Calculated properties

Crystal & Symmetry & Case & Theory & Remark & Static dielectric constant & observed \\
\hline
KSbF6 & R-3 & - & PBEsol & doubtful: two programs disagree under PBEsol & 7.9 & - \\
AlGa3GeO8 & Cm & - & PBEsol & - & 10.2 & - \\
MgCd2ZnSe4 & Pm & - & PBEsol & doubtful & 9.7 & - \\
SrCaO2 & I41/amd & - & SOGGA11 & - & 39.0 & - \\
Na4AuBr2Cl & P2/m & - & PBEsol & - & 7.5 & - \\
SbInO3 & Pna21 & - & PBEsol & - & 40.3 & - \\
α-PbO2-type SnO2 & Pbcn & - & r²SCAN+D3(BJ)-ATM & - & 11.6 & SnO2 (cassiterite, P42/mnm): static permittivity = 14 (natural mineral, dielectric-liquid separation method) \\
Ba3MoO6 & C2/m & (001)-plane biaxial strain: +1.5% & r²SCAN & - & 45.5 & - \\
Li3Cl2At & Imm2 & (001)-plane biaxial strain: +2.4% & r²SCAN & - & 5.7 & - \\
KNbO3 & R-3 & - & r²SCAN+D3(BJ) & - & 11.3 & KNbO3 (perovskite, Amm2): static permittivity = 700 (298 K) \\
K3RbBr4 & Cmmm & at the lattice parameters of K3RbCl4 & r²SCAN+D4 & - & 4.0 & - \\
Al5C3N & P63mc & - & r²SCAN & - & 14.0 & - \\